DFT results

formula; space group; case; method; remark; result
VHf2S2Se4; Cm; biaxially strained by +1% in the (001) plane; rev-vdW-DF2; -; "density of states N(E) averaged over approximately EF ± 0.2 eV 0.516 states/eV per atom; spin polarization around the Fermi energy 82.23 %; maximum atom-resolved spin moment 1.202 μB; elastic strain energy 1.670 meV atom⁻¹; average of the two in-plane principal stresses (tension taken as positive) 1.168 GPa"
Au6NiPd; I4/mmm; biaxially strained by -2% in the (001) plane; PBEsol; -; calculated bandgap 0.00 eV
In8AuAg3; I4/m; -; HSE06; doubtful: it includes the strain energy of another functional's geometry; E_f -0.09 eV/atom
CdZnCu4O8; F-43m; -; HSE06; -; calculated bandgap 1.32 eV
VTa2TiS8; P2/m; -; r²SCAN+rVV10; doubtful: it includes the strain energy of another functional's geometry; E_f -1.34 eV/atom
C2H6Zn; P21/c; under 3 GPa pressure; r²SCAN+rVV10; -; calculated bandgap 4.58 eV
Ge2SeTe; -; sheet, -1.5% in-plane biaxial strain; PBEsol; -; lowest optical-branch frequency at the BZ center (negative for an imaginary mode) 60.16 cm⁻¹
NiMn2Ge; P4/mmm; -; PBEsol; -; "lattice parameter a 3.597 Å; c lattice constant 3.620 Å; mass density 8.550 g/cc; average nearest-neighbor distance ⟨dNN⟩ 2.544 Å"
Sn3Se4; C2/m; biaxially strained by -3% in the (001) plane; r2SCAN; -; calculated bandgap 0.00 eV
Ta6FeBi2; P-62m; -; HSE06; -; density of states N(E) averaged over approximately EF ± 0.2 eV 0.477 states/eV per atom
LiPt3Sr2Sb4; P-4m2; -; PBEsol; -; lowest optical-branch frequency at the BZ center (negative for an imaginary mode) 35.71 cm⁻¹
Al6In2As7P; P3m1; -; SCAN+rVV10; -; E_f -0.50 eV/atom